{"formula": "cleavage of the Si–C bond in Si(OSiH3)3-CH3, a molecular model of low-k organosilicate glass, by the NH2O⁻ ion in water", "case": "3 further explicit waters, etchant at 1 mol/L, associative path", "xc": "r²SCAN-D4/SMD//B3LYP-D4", "remark": "this method missed its lab check", "ΔG(separated reactants → product complex) at 25 °C [kJ mol⁻¹]": -89.0}
{"formula": "reaction MoF5* + SiCl3* → MoF4* + SiCl3F* on Si-terminated hexagonal MoSi2(10-11)", "xc": "rev-vdW-DF2", "remark": "this method missed its lab check; the surface itself rearranges; further bonds break past the saddle", "barrier height from the separately adsorbed reactants [eV]": 1.37}
{"formula": "wurtzite AlN with Sc on 33.3% of the cation sites, with the dopants filling adjacent basal planes in turn", "case": "stress-free, Al32Sc16N48 cell, single domain", "xc": "DFT-r2SCAN", "33 component of the piezoelectric strain tensor d [pm/V]": 9.1, "31 component of the piezoelectric strain tensor d [pm/V]": -3.7, "15 component of the piezoelectric strain tensor d [pm/V]": -5.3, "piezoelectric strain coefficient d33,f of a laterally clamped film, along c [pm/V]": 5.71}
{"formula": "Si-terminated fluorite CoSi2(100) roughened by 0.5 monolayer of its own atoms on random lattice sites", "case": "mean of 2 samples, 113 Å² surface cell", "xc": "LAK + Boltzmann transport", "remark": "the same calculation in r2SCAN missed its lab check on pure metals; the bare face reconstructs in this cell", "non-specularity 1 − p of electron scattering (0 if specular)": 0.704, "excess resistivity × film thickness per surface, thick-film limit [μΩ cm nm]": 11.46}
{"formula": "S-site O in free-standing 1T-ZrS2 single layer", "xc": "r²SCAN+rVV10 with spin–orbit coupling", "remark": "such values missed their lab check", "E(2+/0) - E_VBM [eV]": -0.56, "E_CBM - E(2+/0) [eV]": 2.06, "position of the +2/0 defect transition level relative to E_vac [eV]": -7.32}
{"formula": "process 1/2 Nb2Cl10 (solid) → NbCl5 (gas)", "case": "molecular crystal, space group C2/m, 3 formula units per primitive cell", "xc": "r²SCAN+rVV10//rev-vdW-DF2", "remark": "the same calculation in rev-vdW-DF2 missed its lab check on differences between like compounds", "energy of sublimation in the static-lattice approximation [kJ mol⁻¹]": 88.5, "heat of sublimation at 298 K [kJ mol⁻¹]": 83.6}
{"formula": "[VOCl2(OH)2]2− in water", "case": "trigonal bipyramidal, doublet", "xc": "B3LYP-D4/C-PCM with no outer waters", "shortest bonded V–Cl distance [Å]": 2.461, "maximum bond length r_max(V–Cl) [Å]": 2.466, "V–O(oxido) bond length [Å]": 1.621, "bond length R(V–OH) [Å]": 1.903}
{"formula": "bare Ru(0001) surface", "case": "reaction Ru(PhEt)(Et-chd) → Ru(PhEt)* + Et-chd* (Ru(PhEt)(Et-chd) = (1-ethyl-1,4-cyclohexadiene)(ethylbenzene)ruthenium), 1.01 nm² cell", "xc": "RPBE//r²SCAN+rVV10", "remark": "r2SCAN+rVV10 missed its lab check on barriers; a higher saddle may lie on the way; crowded by its periodic images; the adsorbed molecule has a nearly broken bond", "Ea from the adsorbed state [eV]": 0.41}
{"formula": "a-SiO2 (4.1 OH/nm²)", "case": "reaction O-H* + Mo(PhEt)2 → O-Mo(PhEt)(PhEt·H)* (Mo(PhEt)2 = bis(ethylbenzene)molybdenum) at a full inhibitor layer of acetic acid (bound by AcOH + OH* → C2H3O2* + H2O; 3.4 per nm²), less one molecule per cell,, 1.45 nm² cell, gas at 10 Pa", "xc": "transition-state theory on HSE06-D3(BJ)//r²SCAN+rVV10", "remark": "not checked against measurements; a structure isn't fully relaxed; an unconfirmed saddle; one patch of a glass that a learned potential made; the product can fall back, so it assumes a further step that takes 1 s; the slab has a lower form; with estimated vibrations", "common logarithm of the net per-site reaction rate in s⁻¹ at 150 °C, competition from other reactions ignored": -27.4, "common logarithm of the net per-site reaction rate in s⁻¹ at 250 °C, competition from other reactions ignored": -25.1, "common logarithm of the net per-site reaction rate in s⁻¹ at 350 °C, competition from other reactions ignored": -23.6}
{"formula": "Nb", "sg": "Im-3m", "case": "free-standing 1.17 nm thick (110) film, 5 atomic layers, 300 K, current along [001]", "xc": "RPBE on rescaled r²SCAN geometries", "remark": "not checked against measurements", "ballistic Landauer conductance per width [G₀/nm]": 24.7, "area-specific ballistic conductance G_bal/A [×10¹⁵ S/m²]": 1.62, "ballistic conductance per unit area relative to bulk": 0.855, "σ/σ_bulk in the constant relaxation time approximation with τ = τ_bulk": 0.797}
{"formula": "amorphous form of InGaZnO4", "case": "In atom (neighbours O at 1.99, 2.04, 2.06 and 2.14 Å; nearest metal Zn at 3.09 Å; 2.47 Å from the defect) at an O vacancy (charge +2; the missing O was bonded to 2 In and 1 Ga; nearest metals In at 2.3 Å, In at 2.5 Å, Ga at 3.0 Å, In at 3.2 Å and Ga at 3.4 Å)", "xc": "r²SCAN ΔSCF", "remark": "not checked against measurements; a learned potential made the glass; without the cell's charged background, about 0.2 eV higher per unit of positive charge", "EB(In 3d) − ⟨EB(In 3d, defect-free film)⟩ [eV]": 0.71}
{"formula": "gaseous Rh(iPr-amd)(CO)2", "case": "name: dicarbonyl(N,N'-diisopropylacetamidinato)rhodium", "xc": "ωB97M-V without VV10//ωB97X-D3(BJ)", "permanent dipole moment (PDM) [D]": 3.63}